Calculated properties

r2SCAN meta-GGA gives w-GaN:(Zn,O) with Zn substituting 8.33% of cations and O substituting 8.33% of anions (stress-free, one quasi-random Ga44Zn4N44O4 cell) (remark: not checked against measurements) a static dielectric constant perpendicular to c at fixed strain of 9.72 and a static dielectric constant along c at fixed strain of 10.78.